DFT results

NaAgGa2Br8 [Amm2] by LDA (remark: doubtful: the cell isn't fully relaxed) → energy of mixing from NaGaBr4 and AgGaBr4 in the Cmcm structure 4.973 meV/atom